Task: estimate the ωB97M-V//r²SCAN+rVV10 result for C₆H₅NH₂ on a clean InAs(110) slab (coverage 0.64 per nm², intact) (remark: the same calculation in r2SCAN+rVV10 missed its lab check).
Answer: adsorption energy, defined as E(adsorbate/surface) − E(surface) − E(free adsorbate) -1.34 eV

Task: estimate the rev-vdW-DF2 result for the surface reaction SiH<sub>2</sub>I<sub>2</sub>* → SiH<sub>2</sub>I* + I* on CoSi (100), Co/Si-terminated, carrying 1.9 Cp per nm² beforehand (1.56 nm² cell) (remark: this method missed its lab check on clean surfaces' barriers; the barrier may be too high, as the path starts above the reactants' lowest state; the clean surface's cell may differ in width).
Answer: transition-state destabilisation relative to the clean surface, both energies referenced to the gas (positive = less stable) 0.56 eV

Task: estimate the r2SCAN result for Co hopping between interstitial positions in hexagonal La<sub>2</sub>O<sub>3</sub> (path: the lowest for long-range travel within one plane, charge +1) (remark: the supercell may bias an open shell's anisotropy; not checked against measurements).
Answer: migration energy E<sub>m</sub> at ΔV/V<sub>0</sub> = -1.5% (hydrostatic) 1.123 eV, migration energy E<sub>m</sub> at ΔV/V<sub>0</sub> = +1.5% (hydrostatic) 0.819 eV, hopping barrier for (001) biaxial strain of -2% 1.092 eV, hopping barrier for (001) biaxial strain of +2% 0.797 eV, activation energy for migration in the most favorable orientation, uniaxially stressed along [100] to -1% strain 0.931 eV and activation energy for migration in the most favorable orientation, uniaxially stressed along [100] to +1% strain 0.921 eV

Task: estimate the r2SCAN result for an O atom (bonded to 3 Ga; 3.89 Å from the defect) at interstitial H (charge +1; as a hydroxyl; nearest metals Ga at 2.4 Å, Ga at 2.5 Å, Ga at 2.5 Å, Ga at 2.6 Å and Ga at 3.0 Å) in amorphous Ga<sub>2</sub>O<sub>3</sub> (a-Ga<sub>2</sub>O<sub>3</sub>) (remark: such values missed their lab check; a learned potential made the glass).
Answer: NQCC C_Q for ¹⁷O 7.12 MHz and quadrupole asymmetry parameter η 0.18

Q: What does LC-ωPBE-D3(BJ)/SMD//B3LYP-D4 give for Si–N bond rupture upon H<sub>3</sub>PO<sub>4</sub> attack on the silicon nitride model compound Si(NH<sub>2</sub>)<sub>3</sub>-NH<sub>2</sub> in aqueous media (1 further explicit water, etchant at 1 mol/L, associative path) (remark: this method missed its lab check; the change with temperature is unreliable; ωB97M-V's Si-N barriers are far below those from measured etch rates)?
A: The per-bond log10 TST rate (rate in s⁻¹) for 1 M etchant at T = 80 °C is 6.4 and the per-bond log10 TST rate (rate in s⁻¹) for 1 M etchant at T = 160 °C is 8.1.

Task: estimate the transition-state theory on HSE06-D3(BJ)//r²SCAN+rVV10 result for the ligand transfer F* + Hacac → acac* + HF, which hands acac to a top Hf atom (originally bonded to 6 F) on HfF4(-111) (1.78 nm² cell) (remark: r2SCAN+rVV10 missed its lab check on barriers).
Answer: common logarithm of the elementary-step rate constant in s⁻¹ at 150 °C, referenced to the adsorbed state 2.2, common logarithm of the elementary-step rate constant in s⁻¹ at 250 °C, referenced to the adsorbed state 4.2 and common logarithm of the elementary-step rate constant in s⁻¹ at 350 °C, referenced to the adsorbed state 5.5

Q: What does RPBE give for In/Rh(111) (single adatom, B step, triangular microfacet) (remark: the same calculation in r2SCAN+rVV10 missed its lab check on barriers)?
A: The E<sub>d</sub> on the upper terrace (hop mechanism) is 0.050 eV, the activation energy for adatom hopping along the foot of the step is 0.264 eV, the activation energy for hopping down over the step edge, starting at the upper edge is 0.281 eV, the additional step-edge barrier for hopping down, taken as descent saddle energy minus terrace saddle energy is 0.272 eV, the step-down diffusion barrier via atomic exchange, relative to the upper-edge site is 0.688 eV and the Ehrlich–Schwoebel barrier for exchange (step-descent saddle energy minus terrace saddle energy) is 0.679 eV.

Task: estimate the r2SCAN result for a Ga atom (bonded to 4 O; to 5 O without the defect; 2.04 Å from the defect) at an O vacancy holding one H (charge +1; as H on metal; the missing O was bonded to 1 In and 2 Ga; nearest metals Ga at 2.0 Å, In at 2.1 Å, Ga at 2.2 Å, Ga at 3.1 Å and In at 3.6 Å) in amorphous 1:4:1 indium-gallium-zinc oxide (remark: such values missed their lab check; a learned potential made the glass).
Answer: nuclear quadrupole coupling constant C_Q of ⁷¹Ga -24.0 MHz and quadrupole asymmetry parameter η 0.10

Q: What does r²SCAN on HSE06 geometries give for a substitutional S impurity at the C site complexed with a substitutional vanadium impurity at the Si site in 4H-SiC (P6<sub>3</sub>mc) (4H polytype, charge +1, spin 1, on the quasi-cubic site of C and the quasi-cubic site of Si, about C3v symmetry, nucleus: S with 3 Si at 2.18 Å and 1 V at 2.31 Å, part of the defect, 2.31 Å from the atom with the most spin) (remark: the isotropic part lacks core polarization)?
A: The isotropic hyperfine parameter a for ³³S is -9.67 MHz and the ³³S axial hyperfine coupling constant b (where A∥ = a + 2b) is -0.15 MHz.

Q: What does ωB97M-V//r²SCAN+rVV10 give for the reaction Si(dmae)2* + Hdmae(g) → Si(dmae)3* + H* (on O) (dmae = 2-dimethylaminoethoxide) at a top Si atom (originally bonded to 4 O) on amorphous SiO<sub>2</sub> containing 1.4 free OH per nm² (1.45 nm² cell) (remark: not checked against measurements; a state is an ion pair, not a neutral adsorbed molecule; a state may be metastable; another Si also takes a fifth neighbour, which the equation doesn't show; crowded by its periodic images; one patch of a glass that a learned potential made; the site is in a strained three-membered ring; the surface is metastable, as it has a lower form)?
A: The reaction energy ΔE for taking up the ligand is -0.88 eV.

Q: What does PBEsol give for hexagonal CdS (P6<sub>3</sub>mc) (wurtzite structure, in shear on (10-10) along [-12-10], other stresses relaxed)?
A: The true stress in shear at 1.4% strain is 0.24 GPa, the true stress in shear at 3.5% strain is 0.58 GPa, the true stress in shear at 7% strain is 1.14 GPa, the true stress in shear at 10.5% strain is 1.64 GPa, the true stress in shear at 14% strain is 2.07 GPa and the true stress in shear at 17.5% strain is 2.40 GPa.

Q: What does HSE06 give for the C<sub>N</sub>-Ge<sub>Al</sub> associate in 2H-AlN (charge -1, spin 1/2, about Cs symmetry, nucleus: Al with 4 N at 1.88 to 1.90 Å, 5.23 Å from the atom with the most spin, mean of 2 alike) (remark: this charge is never the stable one)?
A: The e²qQ/h of ²⁷Al is 1.94 MHz, the η is 0.30, the net spin within the atom's Voronoi cell is 0.003 electrons, the atomic s spin population ρ<sub>s</sub> (PAW sphere) is 0.001 electrons and the p-projected spin magnetization within the atom's PAW sphere is 0.001 electrons.